Simulation summary

Cl-covered Ge(110), reaction PH3(g) + Cl* → PH2* + HCl(g) (exchange with a surface group; the two bonds swap partners) at a surface Ge atom, 1.36 nm² cell by ωB97M-V//r2SCAN+rVV10 with a CCSD(T) cluster correction (remark: not checked against measurements; includes the strain of a crowded layer) => adsorption energy prior to reaction, negative for binding -0.20 eV, energy of reaction between isolated reactants and isolated products -0.04 eV, reaction energy ΔE, separated reactants → adsorbed products (before desorption) -0.24 eV, desorption energy of the gaseous product 0.20 eV
α-cristobalite SiO2(101) with 4.9 F per nm², ligand transfer F* + CCl4 → Cl* + CFCl3, which hands Cl to a top Si atom (originally bonded to 3 O and 1 F), 1.63 nm² cell by HSE06-D3(BJ)//r2SCAN+rVV10 (remark: not checked against measurements) => pre-reaction adsorption energy, negative for a bound state -0.37 eV, E_rxn, isolated reactants to isolated products 0.23 eV, reaction energy before product desorption, relative to the separated reactants -0.11 eV, product desorption energy 0.35 eV
clean Si(001)-2×1, reaction Si4H10(g) → Si2H5* + Si2H5* (dissociative adsorption; the two halves go to the two atoms of one dimer) at whichever two nearby dimer atoms give the lowest path (bare Si and bare Si), 2.36 nm² cell by r2SCAN+rVV10 (remark: not checked against measurements) => adsorption energy prior to reaction, negative for binding -0.98 eV, energy of reaction, from isolated reactants to product -2.90 eV, reaction energy ΔE, separated reactants → product, at the most favorable site found -2.96 eV
(0001) face of β-Si3N4 bearing 6.0 NH2 and 6.0 NH per 100 Å², reaction B-N-H* + AlMe3 → B-N-AlMe2* + CH4 (next cycle's ligand exchange; following N-H* + BCl3 → N-BCl2* + HCl and then N-BCl2* + NH3 → N-BCl(NH2)* + HCl and then N-BCl(NH2)* + NH3 → N-B(NH2)2* + HCl; the grafted B is bonded to one NH of the surface), periodic cell with a 1.50 nm² cross section by HSE06-D3(BJ)//r2SCAN+rVV10 (remark: not checked against measurements) => adsorption energy prior to reaction (negative values indicate binding) -1.47 eV, E(separated products) − E(separated reactants) -1.94 eV, ΔE_rxn (separated reactants → separated products, best site found) -2.06 eV, ΔE (separated reactants → adsorbed products, before desorption) -2.05 eV, desorption energy of the gas-phase product 0.11 eV
diamond(100)-(2×1), with one H on each dimer atom, etch step Cl2(g) → 2 Cl (near the surface, with no covalent bond to it), with none of the surface's bonds parted (the first reaction of Cl2 near the C-C dimer bond of (*C)2(*CH)CH), 1.01 nm² cell by rev-vdW-DF2//r2SCAN+rVV10 (remark: not checked against measurements) => pre-reaction adsorption energy, negative for a bound state -0.17 eV
bare GaAs(110), reaction AlMe3 → AlMe2* + Me* (dissociative adsorption), 1.35 nm² cell by ωB97M-V//r2SCAN+rVV10 (remark: not checked against measurements) => adsorption energy prior to reaction, negative for binding -1.22 eV, energy of reaction, from isolated reactants to product -1.41 eV, reaction energy ΔE, separated reactants → product, at the most favorable site found -1.41 eV
hydroxylated rutile SnO2(110) at terminal and bridging OH coverages of 4.7 and 4.7 per nm², reaction OH* + phenol → OPh* + H2O (surface group's replacement), 1.29 nm² slab cell by RPBE//r2SCAN+rVV10 (remark: not checked against measurements; sensitive to the slab's thickness) => adsorption energy prior to reaction, negative for binding 0.09 eV, energy of reaction between isolated reactants and isolated products 0.77 eV, reaction energy ΔE, separated reactants → separated products, at the most favorable site found 0.52 eV, reaction energy ΔE, separated reactants → adsorbed products (before desorption) 0.54 eV, desorption energy of the gaseous product 0.23 eV
clean alpha-Al2O3 (1-102), etch step CH2F2(g) → CH2F (on 1 Al and 1 O) + F (on 1 Al) (CH2F2 breaking its C-F bond), periodic slab with a lateral area of 1.22 nm² by r2SCAN+rVV10 (remark: not checked against measurements) => pre-reaction adsorption energy (negative = favorable) -0.99 eV, ΔE_rxn from isolated reactants to product -2.04 eV
3C-SiC(001) (2×1), H-covered apart from the site, reaction SiCl3CH3(g) → SiCl2CH3* + Cl* (dissociative adsorption) at the two atoms of one dimer (bare Si and bare Si), 1.52 nm² slab cell by HSE06-D3(BJ)//r2SCAN+rVV10 (remark: not checked against measurements) => adsorption energy prior to reaction, negative for binding -0.79 eV, energy of reaction, from isolated reactants to product -3.23 eV